First-principles data

1. the reaction CH3O* → CH3* + O* on Ni-terminated δ-Ni2Si(100) (axes b < a < c): harmonic transition-state theory on rev-vdW-DF2 (remark: this method missed its lab check on barriers) log10(kf/s⁻¹) at 200 °C -0.9, log10(kf/s⁻¹) at 300 °C 1.6, log10(kf/s⁻¹) at 400 °C 3.3, log10 kb (s⁻¹ per site, unit coverages) at 300 °C -1.5
2. bond-breaking step HCOOH* → HCOO* + H* on chlorine-precovered rhodium (111), 6.0 Cl nm⁻², supercell area of 1.01 nm²: harmonic transition-state theory on r2SCAN+rVV10//rev-vdW-DF2 (remark: the same calculation in rev-vdW-DF2 missed its lab check on clean surfaces' barriers; the slab's lower magnetic state isn't used) log10(kf/s⁻¹) at 200 °C 8.3, log10(kf/s⁻¹) at 300 °C 9.2, log10(kf/s⁻¹) at 400 °C 9.8, log10 kb (s⁻¹ per site, unit coverages) at 300 °C 6.5
3. reaction cyclo[CH2CH2CH2CHCH]* → cyclo[CH2CH2CHCHCH]* + H* on Si-terminated C49-TiSi2(021) (axes a < c < b): harmonic transition-state theory on r2SCAN+rVV10//rev-vdW-DF2 (remark: the same calculation in rev-vdW-DF2 missed its lab check on barriers) log10(kf/s⁻¹) at 200 °C 0.5, log10(kf/s⁻¹) at 300 °C 2.8, log10(kf/s⁻¹) at 400 °C 4.4, log10 kb (s⁻¹ per site, unit coverages) at 300 °C 5.1, log10 of the reaction probability per gas-surface collision at 300 °C -2.9
4. the reaction CH2CO* → CH2C* + O* on W(110): harmonic transition-state theory on rev-vdW-DF2 (remark: this method missed its lab check on barriers) log10(kf/s⁻¹) at 200 °C 10.2, log10(kf/s⁻¹) at 300 °C 10.8, log10(kf/s⁻¹) at 400 °C 11.3, log10 kb (s⁻¹ per site, unit coverages) at 300 °C -4.3, log10 of the reaction probability per gas-surface collision at 300 °C 0.0
5. surface reaction CH2NH2_ads → CH2NH_ads + H_ads on single-crystal Mo(110): harmonic transition-state theory on RPBE//rev-vdW-DF2 log10(kf/s⁻¹) at 200 °C 4.1, log10(kf/s⁻¹) at 300 °C 5.6, log10(kf/s⁻¹) at 400 °C 6.7, log10 kb (s⁻¹ per site, unit coverages) at 300 °C -1.8
6. Ti(NH)I(a) → Ti(NH)(a) + I(a) on TiN(100)-N/Ti: harmonic transition-state theory on r2SCAN+rVV10//rev-vdW-DF2 (remark: the same calculation in rev-vdW-DF2 missed its lab check on barriers) log10(kf/s⁻¹) at 200 °C -2.2, log10(kf/s⁻¹) at 300 °C 0.4, log10(kf/s⁻¹) at 400 °C 2.2, log10 kb (s⁻¹ per site, unit coverages) at 300 °C 12.2
7. MoSi2(110) surface step SiClN(CH3)2(a) → SiN(CH3)2(a) + Cl(a) (tetragonal phase, Mo/Si-terminated): harmonic transition-state theory on rev-vdW-DF2 (remark: this method missed its lab check on barriers) log10(kf/s⁻¹) at 200 °C 10.2, log10(kf/s⁻¹) at 300 °C 10.9, log10(kf/s⁻¹) at 400 °C 11.4, log10 kb (s⁻¹ per site, unit coverages) at 300 °C 10.0
8. reaction SiCl2N(CH3)2* → SiClN(CH3)2* + Cl* on Si-terminated ZrSi2(021) (axes c < a < b): harmonic transition-state theory on optB88-vdW//rev-vdW-DF2 (remark: the same calculation in rev-vdW-DF2 missed its lab check on barriers; the barrier may be too low, as DFT didn't follow the whole path) log10(kf/s⁻¹) at 200 °C 7.7, log10(kf/s⁻¹) at 300 °C 8.4, log10(kf/s⁻¹) at 400 °C 8.8, log10 kb (s⁻¹ per site, unit coverages) at 300 °C 5.2
9. surface step AlH(CH3)2Cl* + RuCl(CO)3* → Al(CH3)2Cl* + RuHCl(CO)3* on the aluminum-terminated (100) face of RuAl: harmonic transition-state theory on optB88-vdW//rev-vdW-DF2 (remark: the same calculation in rev-vdW-DF2 missed its lab check on barriers; no saddle, as the path falls straight to the products) 200 °C forward rate constant per site at unit coverages, log10(k/s⁻¹) 1.4, 300 °C forward rate constant per site at unit coverages, log10(k/s⁻¹) 3.4, 400 °C forward rate constant per site at unit coverages, log10(k/s⁻¹) 4.9, log10 kb (s⁻¹ per site, unit coverages) at 300 °C 5.8
10. the reaction SiF2I* → SiFI* + F* on Si-terminated MnP-type RhSi(011) (axes b < a < c): harmonic transition-state theory on RPBE//rev-vdW-DF2 log10(kf/s⁻¹) at 200 °C 8.3, log10(kf/s⁻¹) at 300 °C 9.0, log10(kf/s⁻¹) at 400 °C 9.5, log10 kb (s⁻¹ per site, unit coverages) at 300 °C 5.1
11. RuO(CH2CHCH2)(ads) → RuO(ads) + CH2CHCH2(ads) on Ru(0001): harmonic transition-state theory on r2SCAN+rVV10//rev-vdW-DF2 (remark: the same calculation in rev-vdW-DF2 missed its lab check on barriers) log10(kf/s⁻¹) at 200 °C 4.6, log10(kf/s⁻¹) at 300 °C 6.0, log10(kf/s⁻¹) at 400 °C 7.1, log10 kb (s⁻¹ per site, unit coverages) at 300 °C 7.0
12. dissociation of adsorbed AlH(Me-amd) into adsorbed AlH and adsorbed Me-amd on Al/Rh-terminated RhAl(110), Me-amd: N,N'-dimethylacetamidinate: harmonic transition-state theory on optB88-vdW//rev-vdW-DF2 (remark: the same calculation in rev-vdW-DF2 missed its lab check on barriers; a much lower path may exist; DFT didn't follow the whole path) log10(kf/s⁻¹) at 200 °C -11.0, log10(kf/s⁻¹) at 300 °C -7.3, log10(kf/s⁻¹) at 400 °C -4.7, log10 kb (s⁻¹ per site, unit coverages) at 300 °C 2.5
13. surface reaction CHCHCHC_ads → CCHCHC_ads + H_ads on single-crystal Ni(111): harmonic transition-state theory on r2SCAN+rVV10//rev-vdW-DF2 (remark: the same calculation in rev-vdW-DF2 missed its lab check on barriers) log10(kf/s⁻¹) at 200 °C 8.8, log10(kf/s⁻¹) at 300 °C 9.6, log10(kf/s⁻¹) at 400 °C 10.2, log10 kb (s⁻¹ per site, unit coverages) at 300 °C 8.8
14. TaCl* + H* → Ta* + HCl* on an Al-terminated Al3Ta(110) slab: harmonic transition-state theory on rev-vdW-DF2 (remark: this method missed its lab check on barriers; a lower minimum lies just before the saddle) 200 °C forward rate constant per site at unit coverages, log10(k/s⁻¹) -8.6, 300 °C forward rate constant per site at unit coverages, log10(k/s⁻¹) -4.8, 400 °C forward rate constant per site at unit coverages, log10(k/s⁻¹) -2.1
15. the reaction Al(Me-amd)* → Al* + Me-amd* on Al-terminated θ-CuAl2(001) precovered with 10.9 Al per nm², 1.46 nm² cell, Me-amd: N,N'-dimethylacetamidinate: harmonic transition-state theory on RPBE//rev-vdW-DF2 (remark: the surface itself rearranges; the saddle has no imaginary mode on a rigid slab) log10(kf/s⁻¹) at 200 °C 4.9, log10(kf/s⁻¹) at 300 °C 6.3, log10(kf/s⁻¹) at 400 °C 7.3
16. the reaction CH3C(O)CHCHCHCH* + O* → CH3C(O)CHCCHCH* + OH* on Ir(111): harmonic transition-state theory on r2SCAN+rVV10//rev-vdW-DF2 (remark: the same calculation in rev-vdW-DF2 missed its lab check on barriers) 200 °C forward rate constant per site at unit coverages, log10(k/s⁻¹) -2.2, 300 °C forward rate constant per site at unit coverages, log10(k/s⁻¹) 0.5, 400 °C forward rate constant per site at unit coverages, log10(k/s⁻¹) 2.5, log10 kb (s⁻¹ per site, unit coverages) at 300 °C -1.1
17. the reaction Co(tmeda)Cl* + AlH(CH3)2Cl* → Co(tmeda)(CH3)Cl* + AlH(CH3)Cl* on Al/Co-terminated CoAl(110), tmeda: tetramethylethylenediamine: harmonic transition-state theory on r2SCAN+rVV10//rev-vdW-DF2 (remark: the same calculation in rev-vdW-DF2 missed its lab check on barriers; the energy of spin polarization is rev-vdW-DF2's; may be too high, as its change with spin is borrowed; only an estimate, as no saddle converged; the slab's lower magnetic state isn't used) 200 °C forward rate constant per site at unit coverages, log10(k/s⁻¹) 1.0, 300 °C forward rate constant per site at unit coverages, log10(k/s⁻¹) 2.8, 400 °C forward rate constant per site at unit coverages, log10(k/s⁻¹) 4.1, log10 kb (s⁻¹ per site, unit coverages) at 300 °C 3.0
18. surface reaction CH3NH2(ads) → CH2NH2(ads) + H(ads) on the Mo/N-terminated (001) plane of β-Mo2N: harmonic transition-state theory on optB88-vdW//rev-vdW-DF2 (remark: the same calculation in rev-vdW-DF2 missed its lab check on barriers) log10(kf/s⁻¹) at 200 °C 3.9, log10(kf/s⁻¹) at 300 °C 5.3, log10(kf/s⁻¹) at 400 °C 6.3, log10 of the reaction probability per gas-surface collision at 300 °C 0.0
19. reaction Hf(CH3NCH2)(N(CH3)2)* → Hf(N(CH3)2)* + CH3NCH2* on Hf/N-terminated HfN(100): harmonic transition-state theory on r2SCAN+rVV10//rev-vdW-DF2 (remark: the same calculation in rev-vdW-DF2 missed its lab check on barriers; the program warned about an electronic state; the saddle has no imaginary mode on a rigid slab) log10(kf/s⁻¹) at 200 °C -6.8, log10(kf/s⁻¹) at 300 °C -3.5, log10(kf/s⁻¹) at 400 °C -1.1, log10 kb (s⁻¹ per site, unit coverages) at 300 °C 7.3
20. the reaction HCHO* → HCO* + H* on Si-terminated CoSi2(111): harmonic transition-state theory on r2SCAN+rVV10//rev-vdW-DF2 (remark: the same calculation in rev-vdW-DF2 missed its lab check on barriers) log10(kf/s⁻¹) at 200 °C 7.4, log10(kf/s⁻¹) at 300 °C 8.5, log10(kf/s⁻¹) at 400 °C 9.2, log10 kb (s⁻¹ per site, unit coverages) at 300 °C 6.0, log10 of the reaction probability per gas-surface collision at 300 °C 0.0
21. the reaction CH2C* → CH2* + C* on Si-terminated Mo3Si(110): harmonic transition-state theory on optB88-vdW//rev-vdW-DF2 (remark: the same calculation in rev-vdW-DF2 missed its lab check on barriers) log10(kf/s⁻¹) at 200 °C -5.4, log10(kf/s⁻¹) at 300 °C -2.2, log10(kf/s⁻¹) at 400 °C 0.1, log10 kb (s⁻¹ per site, unit coverages) at 300 °C 7.3
22. the reaction ScHCp2* → ScCp2* + H* on Al/Sc-terminated Al3Sc(111): harmonic transition-state theory on optB88-vdW//rev-vdW-DF2 (remark: the same calculation in rev-vdW-DF2 missed its lab check on barriers) log10(kf/s⁻¹) at 200 °C 11.4, log10(kf/s⁻¹) at 300 °C 11.7, log10(kf/s⁻¹) at 400 °C 11.9, log10 kb (s⁻¹ per site, unit coverages) at 300 °C 11.4
23. formation of TaF* and an adsorbed nitrogen atom from TaNF* on nitrogen-terminated ε-TaN(10-11): harmonic transition-state theory on rev-vdW-DF2 (remark: this method missed its lab check on barriers; the saddle has no imaginary mode on a rigid slab) log10(kf/s⁻¹) at 200 °C -1.5, log10(kf/s⁻¹) at 300 °C 1.0, log10(kf/s⁻¹) at 400 °C 2.8, log10 kb (s⁻¹ per site, unit coverages) at 300 °C 8.9
24. the reaction Ti(C2H4)Br3* → TiBr3* + C2H4* on Al-terminated γ-TiAl(110): harmonic transition-state theory on optB88-vdW//rev-vdW-DF2 (remark: the same calculation in rev-vdW-DF2 missed its lab check on barriers) log10(kf/s⁻¹) at 200 °C 7.7, log10(kf/s⁻¹) at 300 °C 8.7, log10(kf/s⁻¹) at 400 °C 9.4, log10 kb (s⁻¹ per site, unit coverages) at 300 °C 12.8